Calculated properties

PET-OMat-S (machine-learned potential) gives a sheet of PtS2 an average in-plane Young's modulus of the sheet of 71.04 N/m. GGA-PBEsol predicts that a sheet of WSe2 has an average in-plane Young's modulus of the sheet of 124.6 N/m. PET-OMAD-S (machine-learned potential) gives a sheet of B3P2N an average in-plane Young's modulus of the sheet of 155.8 N/m. MACE-MPA-0 (machine-learned potential) predicts that a sheet of PbGeS2Se2 has an average in-plane Young's modulus of the sheet of 35.97 N/m. Stillinger-Weber (force field) gives a sheet of W2SSe3 an average in-plane Young's modulus of the sheet of 123.6 N/m. DFT-LDA predicts that a sheet of GeSe2 has an average in-plane Young's modulus of the sheet of 51.75 N/m. DFT-LDA gives a sheet of MoSSe an average in-plane Young's modulus of the sheet of 126.4 N/m. MACE-MPA-0 (machine-learned potential) gives a sheet of Tl2O an average in-plane Young's modulus of the sheet of 27.25 N/m. MACE-MPA-0+D3(BJ) (machine-learned potential) predicts that a sheet of Bi2Se3 has an average in-plane Young's modulus of the sheet of 47.28 N/m. GGA-PBEsol predicts that a sheet of W2S3Se has an average in-plane Young's modulus of the sheet of 142.5 N/m. GGA-PBEsol gives a sheet of Ti3S5Se an average in-plane Young's modulus of the sheet of 73.38 N/m. GGA-PBE gives a sheet of PbI2 an average in-plane Young's modulus of the sheet of 13.17 N/m. GGA-PBEsol gives a sheet of SnSe an average in-plane Young's modulus of the sheet of 44.46 N/m. GGA-PBEsol predicts that a sheet of SnCl2 has an average in-plane Young's modulus of the sheet of 15.79 N/m. PET-OMAD-S (machine-learned potential) predicts that a sheet of PbSe has an average in-plane Young's modulus of the sheet of 44.11 N/m. MACE-MPA-0 (machine-learned potential) predicts that a sheet of HfSeS has an average in-plane Young's modulus of the sheet of 68.39 N/m.